Calculated properties

* Au$_{4}$InBiSb$_{2}$ [#139], Ag-for-Bi substitution (Ag$_\text{Bi}$), 1 in 4: GAM (remark: doubtful: it includes the strain energy of another functional's geometry) ΔE$_{sub}$ 0.38 eV
* fcc Ir [Fm-3m], (311) surface, 10.4 Å film: LDA electronic density of states near the Fermi level (within about 0.2 eV) 1.143 states/eV per atom
* NbV$_{6}$Mo$_{2}$ [#12], (001) facet, 8.7 Å film: HISS calculated bandgap 0.00 eV
* IrPdGe$_{2}$ [#31]: SevenNet-l3i5 (machine-learned potential) V/N 16.2 Å3/atom
* Ga8Te3S5 [P1], P substituting for S (site 4 of 5), 1 in 10: vdW-DF (remark: doubtful: it includes the strain energy of another functional's geometry) ΔE$_{sub}$ 1.64 eV
* ScAgAs$_{2}$ [#129], (101) facet, 10.7 Å film: LDA workfunction 3.74 eV
* K$_{2}$AuBi [#63], Ge-for-Bi substitution (Ge$_\text{Bi}$), 1 in 8: r²SCAN+D3(BJ)-ATM total magnetic moment per cell 1 μB, maximum local spin moment 0.223 μB
* ZrPdAs [#194], Ti-for-Zr substitution (Ti$_\text{Zr}$) (site 1 of 2), 1 in 16: PBEsol ΔE$_{sub}$ 1.06 eV
* CrBO$_{4}$ [#82], neutral B self-interstitial (B$_\text{i}$), 30-atom cell: N12 total magnetic moment per cell 7.999 μB, maximum local spin moment 2.808 μB
* Nb$_{6}$Mn$_{3}$O$_{11}$ [#164]: CAM-B3LYP (remark: not the ground state) calculated maximum gap around the Fermi energy 4.109 eV, calculated energy separation between the highest filled and lowest empty states 4.109 eV, maximum local spin moment 4.409 μB
* LaAu$_{2}$GaSn [#129], (100) facet, 6.8 Å film: LDA workfunction 4.20 eV
* YSc$_{3}$Cu$_{4}$ [#123], neutral vacant Sc site (Va$_\text{Sc}$) (site 3 of 3), 32-atom cell, from the pure elements: r²SCAN+SOC energy of formation 2.80 eV
* Ni$_{2}$Ge$_{3}$O$_{8}$ [#12]: LDA net spin moment 0.31 μB per atom
* L12 PtCu$_{3}$, W-for-Pt substitution (W$_\text{Pt}$), 1 in 8: HISS electronic density of states near the Fermi level (within about 0.4 eV) 0.284 states/eV per atom
* Mg$_{2}$Y$_{3}$In [#123], (110) facet, 10.6 Å film: AM05 electronic density of states near the Fermi level (within about 0.2 eV) 1.271 states/eV per atom
* MnNiP [#129]: r²SCAN+rVV10 electronic density of states near the Fermi level (within about 0.2 eV) 0.612 states/eV per atom, electron spin polarization in an energy window around E$_{F}$ 16.66 %, maximum local spin moment 3.677 μB
* Ba$_{2}$Pd$_{4}$AuGe$_{3}$ [#115], neutral Pd on the Ge site (Pd$_\text{Ge}$) (4-fold site), 30-atom cell: r2SCAN electronic density of states near the Fermi level (within about 0.4 eV) 0.471 states/eV per atom
* MnPtGe [#187], (11-20) facet, 10.6 Å film: HSE06 workfunction 4.55 eV
* InAlSb$_{2}$ [#115], (100) facet, 11.2 Å film: HSE06 calculated bandgap 1.05 eV
* MgIn2 [I4/mmm], neutral In vacancy, 27-atom cell: PBEsol average outward relaxation of the first-neighbor shell around the defect -0.037 Å, largest atomic shift in the host crystal 0.106 Å
* SrPdSb [#194], neutral interstitial B atom (B$_\text{i}$), 24-atom cell, from the pure elements: PBEsol (remark: doubtful) energy of formation 1.29 eV
* Y$_{2}$MnZrS$_{6}$ [#146], neutral Zr on the Y site (Zr$_\text{Y}$) (site 2 of 2), 30-atom cell: OFR2 calculated maximum gap around the Fermi energy 0.634 eV, calculated energy separation between the highest filled and lowest empty states 0.292 eV
* HfTa$_{4}$Nb$_{2}$C$_{7}$ [#12], neutral vacant C site (Va$_\text{C}$) (next to 2 Hf, 1 Nb and 3 Ta), 28-atom cell, from the pure elements: r²SCAN+D3(BJ)-ATM energy of formation 1.10 eV
* AlGaN$_{2}$ [#156], (11-20) facet, 6.3 Å film: HSE06@PBE valence band maximum below the vacuum level 6.69 eV